Calculated properties

- bare β-Si3N4(0001), surface N atom (bonded to 2 Si, and to Al of the adsorbate; 0.2 Å below the adsorbate-free surface's top heavy atom; N-Si 1.65 to 1.72 Å, N-adsorbate Al 2.21 Å) beside the adsorbed product of the step AlMe2(OiPr) → AlMe(OiPr)* + Me*, coverage 0.67 per nm²: r2SCAN on r2SCAN+rVV10 geometries (remark: the surface is metastable, as it has a lower form; the product may have lower forms) Bader charge of N (ground state) -2.22 e, Bader charge of N (with the core hole, counting its charge) -1.68 e
- bare GaN (10$\bar{1}$0) substrate, surface N atom (bonded to 3 Ga, and to C of the adsorbate; level with the adsorbate-free surface's top heavy atom; one of 2 alike) beside intact adsorbed hexafluorobutadiene, adsorption density 1.01 nm⁻²: r2SCAN on r2SCAN+rVV10 geometries Bader charge of N (ground state) -1.46 e, Bader charge of N (with the core hole, counting its charge) -1.28 e